DFT results

body-centered cubic molybdenum, nearest-neighbor Ge_Mo–V_Mo pair, in the lowest form on its migration path; DFT (PBEsol) (remark: this method missed its lab check); relaxation volume -7.3 Å³
theta-alumina, Hf_Al, in its lowest form at each charge; DD-r²SCAN (remark: not checked against measurements); relaxation volume (charge +1, Fermi level at the valence band top) 11.0 Å³; relaxation volume (charge +1, Fermi level at the conduction band bottom) 18.3 Å³; slope of the formation energy with tensile biaxial strain in the (001) plane (charge +1, Fermi level at the valence band top) -243 meV/%; slope of the formation energy with tensile strain under uniaxial stress along [100] (charge +1, Fermi level at the valence band top) -55 meV/%
ferroelectric orthorhombic hafnium oxide, nearest-neighbor C_O–Ti_Hf pair, in its lowest form at each charge; HSE06 hybrid DFT (remark: the pair may not be bound; not checked against measurements); relaxation volume (charge -3, Fermi level at the valence band top) 10.8 Å³; relaxation volume (charge -3, Fermi level at the conduction band bottom) 6.6 Å³
silicon carbide (SiC) in F-43m, Sn substituting for Si at an intrinsic stacking fault (ISF) on (111), charge 0; r²SCAN (VASP); relaxation volume (far from the fault) 9.7 Å³
titanium disilicide (TiSi2) in Cmcm, Si_Ti; r2SCAN meta-GGA; relaxation volume (108-site supercell) 5.6 Å³; Bader charge of the antisite Si atom 0.05 e
β-silicon nitride, Ta_Si, in its lowest form at each charge; r2SCAN meta-GGA (remark: the spin is unsure; not checked against measurements); relaxation volume (charge -1, Fermi level at the valence band top) 11.8 Å³; relaxation volume (charge -1, Fermi level at the conduction band bottom) 9.5 Å³; slope of the formation energy with tensile biaxial strain in the (001) plane (charge -1, Fermi level at the valence band top) -239 meV/%; slope of the formation energy with tensile strain under uniaxial stress along [100] (charge -1, Fermi level at the valence band top, minimum over orientations) -156 meV/%; slope of the formation energy with tensile strain under uniaxial stress along [100] (charge -1, Fermi level at the valence band top, maximum over orientations) 5 meV/%
diamond-cubic germanium, Cr_Ge, in its lowest form at each charge; r2SCAN meta-GGA; relaxation volume (charge -2, Fermi level at the valence band top) 7.3 Å³; relaxation volume (charge -2, Fermi level at the conduction band bottom) -7.6 Å³; slope of the formation energy with tensile biaxial strain in the (001) plane (charge -2, Fermi level at the valence band top, minimum over orientations) -108 meV/%; slope of the formation energy with tensile biaxial strain in the (001) plane (charge -2, Fermi level at the valence band top, maximum over orientations) -10 meV/%; slope of the formation energy with tensile strain under uniaxial stress along [110] (charge -2, Fermi level at the valence band top, minimum over orientations) -53 meV/%; slope of the formation energy with tensile strain under uniaxial stress along [110] (charge -2, Fermi level at the valence band top, maximum over orientations) -5 meV/%
platinum (Pt) in Fm-3m, Zr_Pt; DFT (PBEsol) (remark: this method missed its lab check); relaxation volume 4.0 Å³; slope of the formation energy with tensile biaxial strain in the (111) plane -56 meV/%; slope of the formation energy with tensile strain under uniaxial stress along [100] -12 meV/%
sinoite (disilicon dinitride oxide), nearest-neighbor F_O–V_N pair, in its lowest form at each charge; r2SCAN meta-GGA (remark: not checked against measurements); relaxation volume (charge -2, Fermi level at the valence band top) 2.1 Å³; relaxation volume (charge -2, Fermi level at the conduction band bottom) -19.2 Å³; slope of the formation energy with tensile biaxial strain in the (001) plane (charge -2, Fermi level at the valence band top) -138 meV/%; slope of the formation energy with tensile strain under uniaxial stress along [100] (charge -2, Fermi level at the valence band top) -37 meV/%
wurtzite gallium nitride, nearest-neighbor O_N–H_i pair, in its lowest form at each charge; HSE06 hybrid DFT (remark: not checked against measurements); relaxation volume (charge 0) 3.8 Å³; slope of the formation energy with tensile biaxial strain in the (001) plane (charge 0) -46 meV/%; slope of the formation energy with tensile strain under uniaxial stress along [100] (charge 0, minimum over orientations) -24 meV/%; slope of the formation energy with tensile strain under uniaxial stress along [100] (charge 0, maximum over orientations) 1 meV/%
zinc-blende SiGe, nearest-neighbor B_Ge–H_i pair, an ordered alloy, in its lowest form at each charge; r2SCAN meta-GGA (remark: the pair may not be bound; not checked against measurements); relaxation volume (charge -2, Fermi level at the valence band top) -19.4 Å³; relaxation volume (charge -2, Fermi level at the conduction band bottom) -13.8 Å³; slope of the formation energy with tensile biaxial strain in the (001) plane (charge -2, Fermi level at the valence band top, minimum over orientations) 122 meV/%; slope of the formation energy with tensile biaxial strain in the (001) plane (charge -2, Fermi level at the valence band top, maximum over orientations) 138 meV/%; slope of the formation energy with tensile strain under uniaxial stress along [110] (charge -2, Fermi level at the valence band top, minimum over orientations) 58 meV/%; slope of the formation energy with tensile strain under uniaxial stress along [110] (charge -2, Fermi level at the valence band top, maximum over orientations) 68 meV/%
diamond cubic silicon in Fd-3m, Te_Si, in its lowest form at each charge; r2SCAN meta-GGA; relaxation volume (charge 0) 10.9 Å³; slope of the formation energy with tensile biaxial strain in the (001) plane (charge 0) -84 meV/%; slope of the formation energy with tensile strain under uniaxial stress along [110] (charge 0) -39 meV/%
bixbyite indium oxide, As_O, in its lowest form at each charge; DD-r²SCAN (remark: not checked against measurements); relaxation volume (charge +1, Fermi level at the valence band top) 17.6 Å³; relaxation volume (charge +1, Fermi level at the conduction band bottom) 23.3 Å³; slope of the formation energy with tensile biaxial strain in the (001) plane (charge +1, Fermi level at the valence band top, minimum over orientations) -312 meV/%; slope of the formation energy with tensile biaxial strain in the (001) plane (charge +1, Fermi level at the valence band top, maximum over orientations) -6 meV/%; slope of the formation energy with tensile strain under uniaxial stress along [110] (charge +1, Fermi level at the valence band top, minimum over orientations) -154 meV/%; slope of the formation energy with tensile strain under uniaxial stress along [110] (charge +1, Fermi level at the valence band top, maximum over orientations) 35 meV/%
rock-salt tantalum carbide in Fm-3m, B_i, in the lowest form on its migration path; r2SCAN meta-GGA (remark: a rival form or path lies close; not checked against measurements); relaxation volume 7.6 Å³
diamond (carbon), nearest-neighbor As_C–N_C pair, in its lowest form at each charge; r2SCAN meta-GGA (remark: the pair may not be bound); relaxation volume (charge +2, Fermi level at the valence band top) 11.1 Å³; relaxation volume (charge +2, Fermi level at the conduction band bottom) 12.7 Å³; slope of the formation energy with tensile biaxial strain in the (001) plane (charge +2, Fermi level at the valence band top) -556 meV/%; slope of the formation energy with tensile strain under uniaxial stress along [110] (charge +2, Fermi level at the valence band top, minimum over orientations) -285 meV/%; slope of the formation energy with tensile strain under uniaxial stress along [110] (charge +2, Fermi level at the valence band top, maximum over orientations) -263 meV/%
khatyrkite (copper dialuminide), Au_Cu; r2SCAN meta-GGA (remark: not checked against measurements); relaxation volume 9.2 Å³; slope of the formation energy with tensile biaxial strain in the (001) plane -59 meV/%; slope of the formation energy with tensile strain under uniaxial stress along [100] -19 meV/%
wurtzite aluminum nitride, nearest-neighbor Ge_Al–N_i pair, in its lowest form at each charge; r2SCAN meta-GGA (remark: not checked against measurements); relaxation volume (charge -2, Fermi level at the valence band top) 14.3 Å³; relaxation volume (charge -2, Fermi level at the conduction band bottom) 0.8 Å³; slope of the formation energy with tensile biaxial strain in the (001) plane (charge -2, Fermi level at the valence band top) -390 meV/%; slope of the formation energy with tensile strain under uniaxial stress along [100] (charge -2, Fermi level at the valence band top, minimum over orientations) -172 meV/%; slope of the formation energy with tensile strain under uniaxial stress along [100] (charge -2, Fermi level at the valence band top, maximum over orientations) -73 meV/%
Ru2Si in Pnma, interstitial Ru, Ru-Ru dumbbell on Ru's site, oriented about ⟨010⟩; r2SCAN meta-GGA; relaxation volume (96-site supercell) 21.5 Å³; Bader charge of the interstitial Ru atom -0.64 e
aluminum (Al) in Fm-3m, In substituting for Al at an intrinsic stacking fault (ISF) on (111); r²SCAN (VASP); relaxation volume (far from the fault) 9.6 Å³
tetragonal germanium dioxide, B_i, in the lowest form on its migration path; r2SCAN meta-GGA (remark: not checked against measurements); relaxation volume (charge +3, Fermi level at the valence band top) 9.1 Å³; relaxation volume (charge +3, Fermi level at the conduction band bottom) 33.8 Å³
IGZO (InGaZnO4) in P2/m, nearest-neighbor Si_Ga–Zn_Ga pair, with its cations ordered, in its lowest form at each charge; DD-r²SCAN (remark: not checked against measurements); relaxation volume (charge +1, Fermi level at the valence band top) 3.5 Å³; relaxation volume (charge +1, Fermi level at the conduction band bottom) 7.2 Å³
monoclinic zirconia in P2_1/c, nearest-neighbor Ti_Zr–V_Zr pair, in the lowest form on its migration path; DFT (PBEsol) (remark: a rival form or path lies close; not checked against measurements); relaxation volume (charge -4, Fermi level at the valence band top) 9.4 Å³; relaxation volume (charge -4, Fermi level at the conduction band bottom) 5.5 Å³
magnesium oxide (MgO) in Fm-3m, Os_Mg, in its lowest form at each charge; r2SCAN meta-GGA (remark: not checked against measurements); relaxation volume (charge +1, Fermi level at the valence band top) 2.8 Å³; relaxation volume (charge +1, Fermi level at the conduction band bottom) 12.6 Å³
Al3Ru2 in I4/mmm, Ru_Al, the 4e Al site; r2SCAN meta-GGA (remark: it's magnetic in only some functionals); relaxation volume (245-site supercell) 1.4 Å³; distance from the defect atom to the nearest Ru atom 2.58 Å; displacement of the Ru defect atom from the center of its site 0.10 Å; Bader charge of the Ru defect atom -1.10 e; local magnetic moment of the Ru defect atom along the cell's 1.05 μB